Calculated properties

tetragonal hafnium oxide, (100)-oriented surface, 8.9 Å thick film / r2SCAN meta-GGA (remark: doubtful: the cell's symmetry or starting geometry may have kept it from a lower structure) / ionization energy: 5.29 eV